transition-state theory on optB88-vdW//r²SCAN+rVV10 run on amorphous Si3N4 with 4.3 NH2 and 4.3 NH per nm², reaction [C2H3O2]* + Hf(MeCp)2Me2 → Me* + [C2H3O2]Hf(MeCp)2Me (Hf(MeCp)2Me2 = dimethylbis(methylcyclopentadienyl)hafnium) at a full inhibitor layer of acetic acid (bound by AcOH + NH2* → C2H3O2* + NH3; 4.3 per nm²), less one molecule per cell,, 1.16 nm² cell, gas at 10 Pa (remark: not checked against measurements; crowded by its periodic images; from a constrained structure, not a true saddle; its edge-sharing tetrahedra may be unusually reactive; one patch of a glass that a learned potential made; the slab has a lower form; with estimated vibrations) finished: common logarithm of the net per-site reaction rate in s⁻¹ at 150 °C, competition from other reactions ignored = -10.1, common logarithm of the net per-site reaction rate in s⁻¹ at 250 °C, competition from other reactions ignored = -8.6, common logarithm of the net per-site reaction rate in s⁻¹ at 350 °C, competition from other reactions ignored = -7.6
transition-state theory on rev-vdW-DF2//r²SCAN+rVV10 run on bare W(110) surface, reaction HfCp(NMe2)3 → Hf(C5H5)(NMe2)2* + NMe2* (HfCp(NMe2)3 = (cyclopentadienyl)tris(dimethylamido)hafnium) at a full inhibitor layer of trimethoxy(phenyl)silane (bound by SiPh(OMe)3 → SiC9H13O3* + ½ H2; 1.3 per nm²), 1.48 nm² slab cell, gas phase at 10 Pa (remark: not checked against measurements; from a constrained structure, not a true saddle; the final products' energy is unknown; with estimated vibrations) finished: common logarithm of the net per-site reaction rate in s⁻¹ at 150 °C, competition from other reactions ignored = -37.5, common logarithm of the net per-site reaction rate in s⁻¹ at 250 °C, competition from other reactions ignored = -31.7, common logarithm of the net per-site reaction rate in s⁻¹ at 350 °C, competition from other reactions ignored = -27.7
transition-state theory on r²SCAN+rVV10 run on a-SiO2 with a surface OH coverage of 4.1 per nm², reaction PhSH → SPh* + H* (by S-H scission, opening one of the surface's Si-O bonds; PhSH = benzenethiol), 1.45 nm² slab cell, gas phase at 10 Pa (remark: this method missed its lab check on sticking probabilities; one patch of a glass that a learned potential made; the product can fall back, so it assumes a further step that takes 1 s; the slab has a lower form; with estimated vibrations) finished: common logarithm of the net per-site reaction rate in s⁻¹ at 150 °C, competition from other reactions ignored = -16.8, common logarithm of the net per-site reaction rate in s⁻¹ at 250 °C, competition from other reactions ignored = -16.5, common logarithm of the net per-site reaction rate in s⁻¹ at 350 °C, competition from other reactions ignored = -16.3, common logarithm of the net per-site reaction rate in s⁻¹ at 450 °C, competition from other reactions ignored = -16.2
transition-state theory on optB88-vdW//r²SCAN+rVV10 run on bare Ru(0001) surface, reaction C6H6N* + H2O → aniline + OH* at a full inhibitor layer of aniline (bound by aniline → C6H6N* + ½ H2; 1.9 per nm²), 1.57 nm² slab cell, gas phase at 10 Pa (remark: r2SCAN+rVV10 missed its lab check on layers' densities and losses; the loss may only thin the layer) finished: common logarithm of the net per-site reaction rate in s⁻¹ at 150 °C, competition from other reactions ignored = -12.2, common logarithm of the net per-site reaction rate in s⁻¹ at 250 °C, competition from other reactions ignored = -8.4, common logarithm of the net per-site reaction rate in s⁻¹ at 350 °C, competition from other reactions ignored = -5.8, common logarithm of the net per-site reaction rate in s⁻¹ at 450 °C, competition from other reactions ignored = -3.9
transition-state theory on optB88-vdW//r²SCAN+rVV10 run on bare Mo(110), reaction MoOF4 → MoOF3* + F* at a full inhibitor layer of bis(dimethylamino)dimethylsilane (bound by SiMe2(NMe2)2 → SiC6H17N2* + ½ H2; 2.0 per nm²), 1.54 nm² cell, gas at 10 Pa (remark: not checked against measurements; its electronic state is in doubt; the inhibitors move aside, over an unknown barrier; the product can fall back, so it assumes a further step that takes 1 s; with estimated vibrations) finished: common logarithm of the net per-site reaction rate in s⁻¹ at 250 °C, competition from other reactions ignored = 1.8, common logarithm of the net per-site reaction rate in s⁻¹ at 400 °C, competition from other reactions ignored = 1.4, common logarithm of the net per-site reaction rate in s⁻¹ at 550 °C, competition from other reactions ignored = 1.2
transition-state theory on r²SCAN+rVV10 run on bare Cu(111) surface, reaction Hf(NMe2)4 → Hf(NMe2)3* + NMe2* (Hf(NMe2)4 = tetrakis(dimethylamido)hafnium) at a full inhibitor layer of ethanol (bound by EtOH → C2H5O* + ½ H2; 4.7 per nm²), 1.48 nm² slab cell, gas phase at 10 Pa (remark: not checked against measurements; a product has no bond to the surface, and might desorb; from a constrained structure, not a true saddle; includes a rearrangement of the surface; the inhibitors move aside, over an unknown barrier; the product can fall back, so it assumes a further step that takes 1 s; with estimated vibrations) finished: common logarithm of the net per-site reaction rate in s⁻¹ at 150 °C, competition from other reactions ignored = -14.6, common logarithm of the net per-site reaction rate in s⁻¹ at 250 °C, competition from other reactions ignored = -12.9, common logarithm of the net per-site reaction rate in s⁻¹ at 350 °C, competition from other reactions ignored = -12.3
transition-state theory on HSE06-D3(BJ)//r²SCAN+rVV10 run on a-HfO2 with a surface OH coverage of 6.7 per nm², reaction Hf(NMe2)4 → HfC8H24N4(H)* (in which the surface's O-H bond parts, with what it took from the surface in brackets; Hf(NMe2)4 = tetrakis(dimethylamido)hafnium) at a full inhibitor layer of methanesulfonic acid (bound by MeSO3H + OH* → CH3SO3* + H2O; 4.2 per nm²), 1.19 nm² slab cell, gas phase at 10 Pa (remark: not checked against measurements; a product has no bond to the surface, and might desorb; one patch of a glass that a learned potential made; other bonds change too; the product can fall back, so it assumes a further step that takes 1 s; with estimated vibrations) finished: common logarithm of the net per-site reaction rate in s⁻¹ at 150 °C, competition from other reactions ignored = -15.5, common logarithm of the net per-site reaction rate in s⁻¹ at 250 °C, competition from other reactions ignored = -15.6, common logarithm of the net per-site reaction rate in s⁻¹ at 350 °C, competition from other reactions ignored = -16.5
transition-state theory on HSE06-D3(BJ)//r²SCAN+rVV10 run on a-Al2O3 with a surface OH coverage of 7.2 per nm², reaction PhCOOH → C7H5O2* + H* (by O-H scission; PhCOOH = benzoic acid), 1.11 nm² slab cell, gas phase at 10 Pa (remark: r2SCAN+rVV10 missed its lab check on sticking probabilities; includes a surface proton's move; one patch of a glass that a learned potential made; other bonds change too; the product can fall back, so it assumes a further step that takes 1 s; the slab has a lower form) finished: common logarithm of the net per-site reaction rate in s⁻¹ at 150 °C, competition from other reactions ignored = 1.2, common logarithm of the net per-site reaction rate in s⁻¹ at 250 °C, competition from other reactions ignored = 0.9, common logarithm of the net per-site reaction rate in s⁻¹ at 350 °C, competition from other reactions ignored = -1.0, common logarithm of the net per-site reaction rate in s⁻¹ at 450 °C, competition from other reactions ignored = -2.8
transition-state theory on rev-vdW-DF2//r²SCAN+rVV10 run on bare Pt(111) surface, reaction Hf(NEtMe)4 → Hf(NEtMe)3* + NEtMe* (Hf(NEtMe)4 = tetrakis(ethylmethylamido)hafnium), 1.07 nm² slab cell, gas phase at 10 Pa (remark: this method missed its lab check on sticking probabilities; crowded by its periodic images; its electronic state is in doubt; the product can fall back, so it assumes a further step that takes 1 s; the saddle may be that of another motion) finished: common logarithm of the net per-site reaction rate in s⁻¹ at 150 °C, competition from other reactions ignored = -0.7, common logarithm of the net per-site reaction rate in s⁻¹ at 250 °C, competition from other reactions ignored = -0.5, common logarithm of the net per-site reaction rate in s⁻¹ at 350 °C, competition from other reactions ignored = -0.3, common logarithm of the net per-site reaction rate in s⁻¹ at 450 °C, competition from other reactions ignored = -0.1